Computed values

TiTaWAl (space group F-43m, #216), (110) facet, 4.5-Å-thick slab
functional: r2SCAN meta-GGA
average DOS within approximately ±0.2 eV of the Fermi level: 1.036 states/eV per atom

BaMg₂AuSi (space group I4mm, #107), (100) facet, 6.8-Å-thick slab
functional: DFT (PBEsol)
remark: doubtful
average DOS within approximately ±0.2 eV of the Fermi level: 0.598 states/eV per atom

VPd₂Au (space group R3m, #160), (11-20) facet, 5.5-Å-thick slab
functional: DFT (PBEsol)
average DOS within approximately ±0.2 eV of the Fermi level: 0.849 states/eV per atom
spin polarization near the Fermi level: -2.87 %
max. atomic spin moment m_s: 0.542 μ_B

TiMnRhGe, thin film exposing the (110) face, thickness ~13 Å, Pb replacing the outermost Ge atoms
functional: GAM
average DOS within approximately ±0.2 eV of the Fermi level: 0.557 states/eV per atom
spin polarization near the Fermi level: -3.30 %
max. atomic spin moment m_s: 3.420 μ_B

CoTi₂S₄ (space group C2/m, #12), (100) facet, 11.0-Å-thick slab
functional: DFT (PBEsol)
average DOS within approximately ±0.2 eV of the Fermi level: 0.799 states/eV per atom
spin polarization near the Fermi level: 26.03 %
max. atomic spin moment m_s: 0.410 μ_B

TaSi (space group P2₁3, #198)
functional: BEEF-vdW
average DOS within approximately ±0.2 eV of the Fermi level: 0.325 states/eV per atom

Ba₂CuN₂ (space group I4/mmm, #139), (100) facet, 8.0-Å-thick slab
functional: DFT-LDA
average DOS within approximately ±0.2 eV of the Fermi level: 0.790 states/eV per atom

TiIrPdCu (space group F-43m, #216), (110) facet, 8.5-Å-thick slab
functional: DFT (PBEsol)
average DOS within approximately ±0.2 eV of the Fermi level: 0.522 states/eV per atom

Nb₅Ru (space group P4/mmm, #123), (110) facet, 9.1-Å-thick slab
functional: HISS
average DOS within approximately ±0.2 eV of the Fermi level: 0.842 states/eV per atom

MgGa₂ (space group I4/mmm, #139)
functional: DFT (PBEsol)
average DOS within approximately ±0.2 eV of the Fermi level: 0.389 states/eV per atom
Fermi-surface average of v_F: 11.34 10⁵ m/s

BaSrPt (space group P3m1, #156), (11-20) facet, 11.0-Å-thick slab
functional: r2SCAN meta-GGA
average DOS within approximately ±0.2 eV of the Fermi level: 0.430 states/eV per atom

NbNiSn (space group F-43m, #216), (110) facet, 6.3-Å-thick slab
functional: DFT-LDA
average DOS within approximately ±0.2 eV of the Fermi level: 0.616 states/eV per atom

PdNi, (11-20) film, about 8 Å thick, with Pt for the outermost Pd
functional: GAM
average DOS within approximately ±0.2 eV of the Fermi level: 1.706 states/eV per atom
spin polarization near the Fermi level: -79.29 %
max. atomic spin moment m_s: 0.888 μ_B

LaYInGa, (110) film, about 8 Å thick, with Sn for the outermost In
functional: rev-vdW-DF2
average DOS within approximately ±0.2 eV of the Fermi level: 0.822 states/eV per atom

Ta₈V (space group I4/mmm, #139)
functional: r2SCAN meta-GGA
average DOS within approximately ±0.2 eV of the Fermi level: 1.352 states/eV per atom

ZrReS4 (space group C2/m), sheet, 3 layers
functional: r2SCAN meta-GGA
average DOS within approximately ±0.2 eV of the Fermi level: 0.353 states/eV per atom